Simulation summary

tetragonal Mg<sub>9</sub>InSi<sub>2</sub> [P4/mmm, #123] / DFT (r2SCAN) / E<sub>form</sub>: -0.02 eV/atom
monoclinic Cs<sub>2</sub>NaInI<sub>4</sub> [P2/m, #10] / MVS (remark: doubtful) / hole conductivity effective mass (directional harmonic mean): 1.157 m_0
rhombohedral ordered Mg<sub>0.4</sub>Zn<sub>0.6</sub>S<sub>0.8</sub>Te<sub>0.2</sub> [R3m, #160], (0001) biaxial strain, ε = +0.75% / hybrid DFT (HSE06) / minimum optical phonon frequency ω<sub>min</sub> at the Γ point (imaginary modes negative): 31.75 cm^-1
tetragonal GaAl<sub>2</sub>P<sub>2</sub>As [I-4m2, #119], uniaxial strain ε = +3% along [110] / DFT (r2SCAN) / minimum optical phonon frequency ω<sub>min</sub> at the Γ point (imaginary modes negative): 101.2 cm^-1 / Tr(κ<sub>L</sub>)/3 at room temperature: 45.72 W/m·K / phonon thermal conductivity perpendicular to the c-axis at room temperature: 52.88 W/m·K / isotopically pure lattice thermal conductivity κ<sub>pure</sub> at room temperature, averaged over x, y and z: 46.97 W/m·K